Simulation summary

When Sr2CdPSb in Cmc21 is calculated with HSE06, the calculated band gap E_g is 1.00 eV.
We ran MN15-L on Na4SrAs2 in R-3m and found that its hole conductivity effective mass (directional harmonic mean) is 0.617 mₑ.
We ran PBEsol on ZrTaFe2 in P4/mmm and found that its net magnetic moment μ is 0.25 Bohr magnetons per atom.
When V10CuAg in C2/m is calculated with r2SCAN, the E_form is 0.11 eV atom⁻¹.